r2SCAN predicts that Hf8 Ru1 Te6 (space group Pmmn) (remark: metallic, and in good metals electrons carry most of the heat) has a Pugh ratio (K/G) of 1.68, a P-wave velocity V$_P$ of 3.41 km s⁻¹, a transverse elastic wave velocity v$_t$ of 1.97 km s⁻¹, an average sound velocity of 2.18 km s⁻¹, a Θ$_D$ of 221 K and a κ$_{ph}$,min of 0.47 W m⁻¹ K⁻¹.
r2SCAN predicts that ZrRuC (space group P-62m) (remark: metallic, and in good metals electrons carry most of the heat) has a Pugh ratio (K/G) of 1.97, a P-wave velocity V$_P$ of 6.98 km s⁻¹, a transverse elastic wave velocity v$_t$ of 3.84 km s⁻¹, an average sound velocity of 4.28 km s⁻¹, a Θ$_D$ of 547 K and a κ$_{ph}$,min of 1.5 W m⁻¹ K⁻¹.
r2SCAN predicts that CaYSc2S4 (space group P2/m) (remark: metallic, and in good metals electrons carry most of the heat) has a Pugh ratio (K/G) of 1.61, a P-wave velocity V$_P$ of 6.77 km s⁻¹, a transverse elastic wave velocity v$_t$ of 3.95 km s⁻¹, an average sound velocity of 4.38 km s⁻¹, a Θ$_D$ of 483 K and a κ$_{ph}$,min of 1.1 W m⁻¹ K⁻¹.
r2SCAN predicts that In4 Ir4 Sr3 (space group I$\bar{4}$3m) (remark: metallic, and in good metals electrons carry most of the heat) has a Pugh ratio (K/G) of 2.52, a P-wave velocity V$_P$ of 3.93 km s⁻¹, a transverse elastic wave velocity v$_t$ of 2.00 km s⁻¹, an average sound velocity of 2.24 km s⁻¹, a Θ$_D$ of 229 K and a κ$_{ph}$,min of 0.52 W m⁻¹ K⁻¹.